[r²SCAN+U shifted to the HSE06 gap] Mn2HfSnO6 (manganese hafnium tin oxide) (#146): RI at 589 nm (polarization ⊥ c) = 2.05, refractive index along the c axis at 589 nm = 2.01
[r²SCAN] HfCuAl intermetallic (#189): optical reflectivity R at 450 nm = 58 %, optical reflectivity R at 550 nm = 55 %, optical reflectivity R at 633 nm = 53 %, optical reflectivity R at 650 nm = 54 %
[r²SCAN] MgZr2Zn2 intermetallic (#65): optical reflectivity R at 450 nm = 53 %, optical reflectivity R at 550 nm = 57 %, optical reflectivity R at 633 nm = 60 %, optical reflectivity R at 650 nm = 60 %
[r²SCAN] CrMnRh4Ga2 intermetallic (#123): average QTAIM atomic volume of Cr = 9.7 Å3, average QTAIM atomic volume of Mn = 10.0 Å3, average QTAIM atomic volume of Rh = 16.7 Å3, average QTAIM atomic volume of Ga = 11.3 Å3
[r²SCAN] MoNiPd intermetallic (#44): bare conduction-electron plasma energy Ep = 5.36 eV, minimum unscreened plasma energy over polarizations = 4.30 eV, lowest plasmon energy ħω_pl = 11.80 eV, solar absorptivity of the opaque material = 34 %, T_vis of a 10 nm film = 11 %, hyperbolic window width = 0.00 eV
[r²SCAN+rVV10] Ag2ZnAuCl6 (silver zinc gold chloride) (#1): n-type DOS effective mass = 15 mₑ, effective density of states in the conduction band at 300 K = 1.4e+21 cm⁻³, energy separation to the next conduction band of the same spin = 1.34 eV, valence-band hole effective mass = 13 mₑ, mdh* = 12 mₑ, effective density of states in the valence band at 300 K = 1.1e+21 cm⁻³
[r²SCAN+rVV10] C8H8OS (P21/c): n-type DOS effective mass = 12 mₑ, effective density of states in the conduction band at 300 K = 1.1e+21 cm⁻³, splitting between the lowest and second-lowest conduction bands = 0.00 eV, valence-band hole effective mass = 7.3 mₑ, mdh* = 12 mₑ, effective density of states in the valence band at 300 K = 1e+21 cm⁻³
[r²SCAN] CoIr intermetallic (#187): orbital-resolved DOS at EF for Co 3d (eV⁻¹ per Co atom) = 0.82, orbital-resolved DOS at EF for Ir 5d (eV⁻¹ per Ir atom) = 0.50
[r²SCAN+U] Np2O2Br5 (#12): Np 6d electron count per atom (filled states) = 1.6, band center ε_6d − EF of occupied Np states = -3.28 eV, Np 5f electron count per atom (filled states) = 3.7, band center ε_5f − EF of occupied Np states = -1.83 eV, O 2p electron count per atom (filled states) = 4.4, band center ε_2p − EF of occupied O states = -3.87 eV
[r²SCAN+rVV10] CsSmGeS4 (P212121): S 3p electron count per atom (filled states) = 4.7, sulfur 3p band centre (filled states only, valence band top at zero) = -1.68 eV
[r²SCAN+U shifted to the HSE06 gap] Rb3ThU2O9 (rubidium thorium uranium oxide) (#156): absorption threshold for vertical transitions at α = 1 μm⁻¹ = 4.56 eV, calculated excess of the optical onset over the energy gap = 1.69 eV, absorption threshold for vertical transitions at α = 10 μm⁻¹ = 4.67 eV, direct optical absorption coefficient α at λ = 589 nm = 0.00 per μm, ideal PCE at 0.5 μm absorber thickness (direct transitions only) = 0.1 %
[r²SCAN] Ti6RuTe2 (titanium ruthenium telluride) (#189): Im ε_inter at ħω = 0.5 eV = 51, Im ε_inter at ħω = 0.75 eV = 46, Im ε_inter at ħω = 1 eV = 46, Im ε_inter at ħω = 1.25 eV = 34, Im ε_inter at ħω = 1.5 eV = 28, Im ε_inter at ħω = 2 eV = 22
[r²SCAN] SrAu2In5 intermetallic (#71): perceptual lightness L* = 87, CIE a* = 1, CIELAB b* = 1, C* = 1
[r²SCAN] ZnMn4S8 (zinc manganese sulfide) (#216): real relative permittivity (n² − k²) at 633 nm = 5.8, imaginary part of the dielectric constant at a wavelength of 633 nm = 7.9
[HSE] Tl3Ce2BiS6 (C2/m): calculated minimum direct band gap = 2.46 eV
[r²SCAN] V5Cr4Ir intermetallic (#123): density of states at the Fermi energy including spin-orbit interaction = 0.63 per eV per atom, cohesive energy including spin-orbit coupling = 4.48 eV per atom
[r²SCAN] Sr2Rh3CuSb4 (P-4m2): absorption cross section per particle volume (C_abs/V) for a small sphere immersed in water, 400 to 700 nm = 29 μm²/μm³, absorption cross section per particle volume (C_abs/V) for a small sphere immersed in water, 700 to 1350 nm = 7.5 μm²/μm³
[r²SCAN] ZrTi5Co4 (P4/mmm): perceptual lightness L* = 76, CIE a* = 1, CIELAB b* = -3, C* = 3
[r²SCAN] La3Ir4Al7 intermetallic (#12): mean atoms-in-molecules (AIM) charge on La = 1.44 e, mean atoms-in-molecules (AIM) charge on Ir = -3.43 e, mean atoms-in-molecules (AIM) charge on Al = 1.34 e
[r²SCAN] A-type Tm2SiO5: bulk modulus B = 117 GPa
[r²SCAN+rVV10] La4Bi3Sb (lanthanum bismuth antimonide) (#13), Sb-121 Moessbauer spectrometry: isomeric shift of Sb referred to InSb = 1.08 mm/s, e²qQ for Sb = 0.09 mm/s
[HSE] Ba2CaO2I2 (#139): calculated E_gap = 4.4 eV
[r²SCAN] Ti3Pd4In2 intermetallic (#12): mean atomic volume = 16 Å³/atom
[r²SCAN] RbInW2O8 (rubidium indium tungsten oxide) (#164): n-type DOS effective mass = 14 mₑ, effective density of states in the conduction band at 300 K = 1.3e+21 cm⁻³, splitting between the lowest and second-lowest conduction bands = 0.22 eV, valence-band hole effective mass = 3.7 mₑ, mdh* = 10 mₑ, effective density of states in the valence band at 300 K = 8.1e+20 cm⁻³